DFT results

- Mo self-diffusion along the Σ3 (112)[1-10] symmetric tilt grain boundary in bcc Mo: RPBE (remark: the same calculation in r2SCAN missed its lab check; may depend on the cell's width) activation energy in the easiest direction minus the bulk's -0.49 eV
- Cu self-diffusion along the coincidence interface of Cu(111) with C-terminated 3C-SiC(-1-1-1), 13:9 surface unit cells, twist angle 13.9°, in-plane strain in SiC of -1.4% and -1.4%: r²SCAN (remark: this method missed its lab check; an idealized interface; may depend on the cell's width) activation energy in the easiest direction minus the bulk's -0.84 eV
- titanium self-diffusion along the symmetric [1-100] tilt grain boundary on the (11-21) plane in hcp Ti: RPBE (remark: the same calculation in r2SCAN missed its lab check; not relaxed in its magnetic state; may depend on the cell's width) activation energy in the easiest direction minus the bulk's -0.99 eV
- Cu self-diffusion along the Σ17 (410)[001] symmetric tilt grain boundary in fcc Cu: GGA-PBEsol (remark: the same calculation in r2SCAN missed its lab check; may depend on the cell's width) activation energy in the easiest direction minus the bulk's -1.66 eV
- Al self-diffusion along the Σ11 (113)[1-10] symmetric tilt grain boundary in fcc Al: r²SCAN (remark: this method missed its lab check; may depend on the cell's width) activation energy in the easiest direction minus the bulk's -0.60 eV
- Ru self-diffusion along the Σ13 (31-40)[0001] symmetric tilt grain boundary in hcp Ru: r²SCAN (remark: this method missed its lab check; may depend on the cell's width) activation energy in the easiest direction minus the bulk's -2.76 eV
- Mn diffusion along the coincidence interface of Cu(111) with Ti-terminated TiN(111), matched at 4:3 surface cells, rotated by 30°, TiN strained by -2.4% and -2.4%: RPBE (remark: the same calculation in r2SCAN missed its lab check; an idealized interface; may depend on the cell's width) activation energy in the easiest direction minus the bulk's -0.37 eV, activation energy in the easiest direction minus the bulk's, plus the segregation energy -0.42 eV
- migration of Cu atoms along the symmetric Σ7 [-111] tilt grain boundary on the (321) plane in fcc Au: RPBE (remark: the same calculation in r2SCAN missed its lab check; may depend on the cell's width) activation energy in the easiest direction minus the bulk's -0.19 eV, activation energy in the easiest direction minus the bulk's, plus the segregation energy -0.25 eV
- Rh self-diffusion along the Σ5 (001) twist grain boundary in fcc Rh: r²SCAN (remark: this method missed its lab check; may depend on the cell's width) activation energy in the easiest direction minus the bulk's -2.05 eV